First-principles data

- In$_2$GaAlO$_6$ (Cm, No. 8), +1% biaxial strain in the (001) plane: MACE-MPA-0 (machine-learned potential) volume 12.4 Å³ per atom
- CaCuO2 (P4/mmm): PW91+U volume 11.9 Å³ per atom
- Sr$_2$ZrNbO$_6$ (P4/mmm, No. 123): PBE volume 14.0 Å³ per atom
- Hg$_6$SSe$_4$Te (P3m1, No. 156): Stillinger-Weber (force field) volume 28.4 Å³ per atom
- 2H-WSSe (P6$_3$mc, No. 186): r2SCAN+rVV10 volume 19.4 Å³ per atom
- NiAs-type magnesium selenide (P6$_3$/mmc, No. 194): PET-OMAD-S+D3(BJ) (machine-learned potential) volume 19.5 Å³ per atom
- GaAlAsSb (Pm, No. 6): PBE volume 26.9 Å³ per atom
- ordered In$_{0.125}$Ga$_{0.875}$P (P3m1, No. 156): LDA volume 20.2 Å³ per atom